Calculations on the (11-20) surface of Cu2AgPt in R-3m (4.1 Å thick layer) with BEEF-vdW yield a work function of 4.82 eV.

With r²SCAN+rVV10+SOC, we obtain for the (101) surface of LuPb2 in I4/mmm (7.3 Å film) a work function of 3.65 eV.

With GGA-PBEsol, we obtain for germanium incorporated on the silicon sublattice (GeSi) in Au2YSi2 in I4/mmm (1/10 substitution) a DOS within ~0.4 eV of E_F of 0.248 states/eV per atom.

With MACE-MPA-0 (machine-learned potential), we obtain for MgCaB8 in Pmn2_1 a G_H of 94.79 GPa, a VRH-averaged elastic modulus E of 238.5 GPa, a highest Γ-point phonon frequency of the simulation cell of 983.5 cm^-1, a formation energy referenced to the Pnma phases of MgB4 and CaB4 of 16.64 meV per atom, a Hill-averaged Poisson ratio of 0.258 and an isotropic aggregate V_P of 10.42 km/s.